* Al2O3 on (110) In0.5Ga0.5As, As atom (bonded to 1 F at 1.89 Å, 1 Ga at 2.41 Å and 1 In at 2.65 Å; bonded to the added F; 0.7 Å into the In0.5Ga0.5As from the interface) at an As dangling bond (backed by two Ga and one In) with added F (charge 0; 0.9 Å into the In0.5Ga0.5As from the interface) in a stack: HSE06 (remark: one small model of the interface; the alloy is an ordered stand-in) ground-state As partial charge from intrinsic atomic orbitals 0.32 e